DFT results

MgAg4Ga (P4/mmm) was studied in r²SCAN, where its mean Bader basin volume (Mg) equals 6.2 Å³, its mean Bader basin volume (Ag) equals 20.6 Å³ and its mean Bader basin volume (Ga) equals 15.7 Å³. orthorhombic Cu₃GeF₈ (C222, #21) was studied in r2SCAN+U, where its mean Bader basin volume (Cu) equals 13.0 Å³, its mean Bader basin volume (Ge) equals 5.5 Å³ and its mean Bader basin volume (F) equals 14.5 Å³. Within r2SCAN+rVV10, 12R-lead diiodide is found to have a mean Bader basin volume (Pb) of 26.8 Å³ and a mean Bader basin volume (I) of 49.7 Å³. Within r²SCAN, tetragonal Nb₅Pt₄Cu (P4/mmm, #123) is found to have a mean Bader basin volume (Nb) of 13.6 Å³, a mean Bader basin volume (Pt) of 19.0 Å³ and a mean Bader basin volume (Cu) of 14.8 Å³. Within r2SCAN+rVV10, Cd(NH3)2S (C2/c) is found to have a mean Bader basin volume (Cd) of 18.6 Å³, a mean Bader basin volume (N) of 15.5 Å³, a mean Bader basin volume (H) of 3.3 Å³ and a mean Bader basin volume (S) of 31.0 Å³. Within r²SCAN, trigonal NaLiIrCl₆ (P3̄1c, #163) is found to have a mean Bader basin volume (Na) of 9.4 Å³, a mean Bader basin volume (Li) of 3.6 Å³, a mean Bader basin volume (Ir) of 14.1 Å³ and a mean Bader basin volume (Cl) of 29.6 Å³. Within r2SCAN+U, monoclinic CsCoHP₃O₁₀ (C2, #5) is found to have a mean Bader basin volume (Cs) of 38.1 Å³, a mean Bader basin volume (Co) of 7.5 Å³, a mean Bader basin volume (H) of 1.1 Å³, a mean Bader basin volume (P) of 2.9 Å³ and a mean Bader basin volume (O) of 16.6 Å³. PdPtSi2 (P21/m) was studied in r²SCAN, where its mean Bader basin volume (Pd) equals 16.6 Å³, its mean Bader basin volume (Pt) equals 20.0 Å³ and its mean Bader basin volume (Si) equals 11.6 Å³. triclinic Li₅Rh₃O₈ (P1̄, #2) was studied in r²SCAN, where its mean Bader basin volume (Li) equals 3.0 Å³, its mean Bader basin volume (Rh) equals 10.9 Å³ and its mean Bader basin volume (O) equals 12.2 Å³. Within r2SCAN+rVV10, triclinic CsKGeTe₃ (P1̄, #2) is found to have a mean Bader basin volume (Cs) of 40.8 Å³, a mean Bader basin volume (K) of 24.1 Å³, a mean Bader basin volume (Ge) of 20.8 Å³ and a mean Bader basin volume (Te) of 53.3 Å³. Within r²SCAN, PtAuZn6 (R-3m) is found to have a mean Bader basin volume (Pt) of 20.9 Å³, a mean Bader basin volume (Au) of 21.1 Å³ and a mean Bader basin volume (Zn) of 12.3 Å³. Within r²SCAN, Y3MnFe8 (R3m) is found to have a mean Bader basin volume (Y) of 14.8 Å³, a mean Bader basin volume (Mn) of 15.6 Å³ and a mean Bader basin volume (Fe) of 16.1 Å³. Within r²SCAN, rhombohedral YScMg₂Pd₄ (R3̄m, #166) is found to have a mean Bader basin volume (Y) of 14.4 Å³, a mean Bader basin volume (Sc) of 10.6 Å³, a mean Bader basin volume (Mg) of 6.1 Å³ and a mean Bader basin volume (Pd) of 26.6 Å³. Within r²SCAN, tetragonal V₂MnFe (P4/mmm, #123) is found to have a mean Bader basin volume (V) of 11.4 Å³, a mean Bader basin volume (Mn) of 14.8 Å³ and a mean Bader basin volume (Fe) of 15.4 Å³. monoclinic MgAg₂Zn₂ (C2/m, #12) was studied in r²SCAN, where its mean Bader basin volume (Mg) equals 5.9 Å³, its mean Bader basin volume (Ag) equals 21.1 Å³ and its mean Bader basin volume (Zn) equals 16.4 Å³. monoclinic RhV₂Te₆ (C2/m, #12) was studied in r2SCAN+rVV10, where its mean Bader basin volume (Rh) equals 17.5 Å³, its mean Bader basin volume (V) equals 11.2 Å³ and its mean Bader basin volume (Te) equals 31.7 Å³.